Computed values

RPA, on RPBE's structures predicts that the (10-11) surface of La2Al17 in #166 (sites: 1) has an E_ads(Cl) from the RPA of -1.74 eV.